{"formula": "Zr2CrAg", "sg": "P4/n, #85", "xc": "DFT (r2SCAN)", "volumetric mass density [g/cc]": 7.26, "E_hull (compound itself excluded from the hull) [meV/atom]": 98, "crystal binding energy relative to isolated atoms [eV/atom]": 4.41, "DOS at the Fermi level [per eV per atom]": 0.49}
{"formula": "Cs4MnFe3O8", "sg": "P-4", "xc": "hybrid DFT (HSE06)", "volumetric mass density [g/cc]": 5.00, "E_hull (compound itself excluded from the hull) [meV/atom]": 44}
{"formula": "AgGaSiO5", "sg": "Pc", "xc": "DFT (r2SCAN)", "volumetric mass density [g/cc]": 4.02, "E_hull (compound itself excluded from the hull) [meV/atom]": 85, "crystal binding energy relative to isolated atoms [eV/atom]": 4.84}
{"formula": "Cu2TaAl", "sg": "Cm, #8", "xc": "DFT (r2SCAN)", "volumetric mass density [g/cc]": 10.07, "E_hull (compound itself excluded from the hull) [meV/atom]": 86, "crystal binding energy relative to isolated atoms [eV/atom]": 5.00, "DOS at the Fermi level [per eV per atom]": 0.51}
{"formula": "Ca2CuIn", "sg": "P21/m, #11", "xc": "DFT (r2SCAN)", "volumetric mass density [g/cc]": 4.04, "E_hull (compound itself excluded from the hull) [meV/atom]": 36, "crystal binding energy relative to isolated atoms [eV/atom]": 2.95, "DOS at the Fermi level [per eV per atom]": 0.51}
{"formula": "Ti2SnO4", "sg": "P21, #4", "xc": "r²SCAN+U+rVV10", "volumetric mass density [g/cc]": 5.05, "E_hull (compound itself excluded from the hull) [meV/atom]": 49, "DOS at the Fermi level [per eV per atom]": 0.13}
{"formula": "ordered Sc0.75Al0.25N", "sg": "P63mc, #186", "xc": "DFT (r2SCAN)", "volumetric mass density [g/cc]": 3.96, "E_hull (compound itself excluded from the hull) [meV/atom]": 158, "crystal binding energy relative to isolated atoms [eV/atom]": 6.24}
{"formula": "Mn2NiAl3", "sg": "P-3m1, #164", "xc": "DFT (r2SCAN)", "volumetric mass density [g/cc]": 5.27, "E_hull (compound itself excluded from the hull) [meV/atom]": 58, "crystal binding energy relative to isolated atoms [eV/atom]": 4.03, "DOS at the Fermi level [per eV per atom]": 0.38}
{"formula": "ScNi2Al2Si", "sg": "P6/mmm", "xc": "DFT (r2SCAN)", "volumetric mass density [g/cc]": 4.81, "E_hull (compound itself excluded from the hull) [meV/atom]": 86, "crystal binding energy relative to isolated atoms [eV/atom]": 4.86, "DOS at the Fermi level [per eV per atom]": 0.41}
{"formula": "Hf2Se5", "sg": "Pmm2, #25", "xc": "r²SCAN+rVV10", "volumetric mass density [g/cc]": 6.87, "E_hull (compound itself excluded from the hull) [meV/atom]": 92, "crystal binding energy relative to isolated atoms [eV/atom]": 5.08}
{"formula": "TaFeAl2", "sg": "P3m1, #156", "xc": "DFT (r2SCAN)", "volumetric mass density [g/cc]": 8.31, "E_hull (compound itself excluded from the hull) [meV/atom]": 111, "crystal binding energy relative to isolated atoms [eV/atom]": 5.18, "DOS at the Fermi level [per eV per atom]": 0.47}
{"formula": "BiNi2TiO6", "sg": "R3, #146", "xc": "r²SCAN+U+rVV10", "volumetric mass density [g/cc]": 7.04, "E_hull (compound itself excluded from the hull) [meV/atom]": 42}